Computed values

the reaction Rh(EtCp)(chd)(g) + 39/2 O3(g) → Rh(s) + C6H6(g) + 7 CO2(g) + 39/2 O2(g) + 11/2 H2O(g), chd: 1,3-cyclohexadiene / ωB97M-V with measured sublimation enthalpies (remark: this method missed its lab check) / heat of reaction at 298 K (ΔH): -79.78 eV
wurtzite GaN [P63mc], interstitial Ni atom, charge +1, spin 1/2, about Cs symmetry, nucleus: N with 1 Ni at 1.92 Å and 4 Ga at 1.93 to 2.10 Å, 1.92 Å from the atom with the most spin / r²SCAN on HSE06 geometries (remark: in a test radical the isotropic part was over 25% off the all-electron value) / a_iso(¹⁴N): 6.08 MHz / ¹⁴N anisotropic hyperfine constant b (A∥ = a + 2b): 4.22 MHz